First-principles data

At the HSE06 level, Ru substituting for Al (Ru_Al) in cubic ordered In₀.₂₅Al₀.₇₅P [P4̄3m] (ordered alloy) shows a d_min(Ru–P), q = +1 of 2.28 Å, a Ru off-site displacement, q = +1 of 0.01 Å, a d_min(Ru–P), q = 0 of 2.31 Å, a Ru off-site displacement, q = 0 of 0.04 Å, a d_min(Ru–P), q = -1 of 2.34 Å and a Ru off-site displacement, q = -1 of 0.00 Å.